| formula | case | theory | remark | result |
|---|---|---|---|---|
| HfO$_{2}$ in non-crystalline form | one Kr atom, site of lowest insertion energy in one supercell, nearest atom of the unperturbed glass 0.72 Å from its center, tightest contact Kr–O 2.62 Å, thermal motion neglected | r2SCAN+rVV10 | a learned potential made the glass; bonds of the glass change | krypton partial charge from Bader analysis 0.01 e; maximum host-atom displacement 2.53 Å; energy cost of deforming the glass 1.39 eV; strain energy remaining after removal of the gas 0.97 eV |
| hydrogenated amorphous silicon carbon nitride (SiCN:H) with 21 at.% H (model composition Si$_{46}$N$_{32}$C$_{26}$H$_{28}$) | one Kr atom, site of lowest insertion energy in one supercell, nearest atom of the unperturbed glass 2.36 Å from its center, tightest contact Kr–H 2.42 Å, thermal motion neglected | r2SCAN+rVV10 | the glass is a bond-switching model; bonds of the glass change; counted from a lower form of the glass | krypton partial charge from Bader analysis 0.01 e; maximum host-atom displacement 0.57 Å; energy cost of deforming the glass 0.01 eV |
| amorphous sp² network of BN | one Kr atom, guest at the transition state, in the ring of 6 B and 6 N forming one cell's bottleneck, centered 1.77 Å from the nearest atom of the guest-free glass, with a closest Kr–B contact of 2.45 Å | r2SCAN+rVV10 | the glass is a bond-switching model | krypton partial charge from Bader analysis 0.01 e; maximum host-atom displacement 0.78 Å; energy cost of deforming the glass 2.00 eV |
| densified vitreous SiO$_{2}$ | one Kr atom, TS geometry at one supercell's bottleneck, ringed by 9 Si and 9 O atoms and centred 2.16 Å from the nearest atom of the empty host, with a closest Kr–O contact of 2.62 Å | r2SCAN+rVV10 | the glass is a bond-switching model | krypton partial charge from Bader analysis 0.03 e; maximum host-atom displacement 0.56 Å; energy cost of deforming the glass 1.31 eV |
| amorphous SiO2 with one OH group to six Si (modelled as Si36O75H6) | one Kr atom, at one cell's bottleneck, in a ring of 7 Si and 7 O atoms, centred 2.16 Å from the nearest atom of the undisturbed glass, closest contact Kr to O 2.75 Å, at the transition state | r2SCAN+rVV10 | the glass is a bond-switching model | krypton partial charge from Bader analysis 0.02 e; maximum host-atom displacement 0.75 Å; energy cost of deforming the glass 0.67 eV |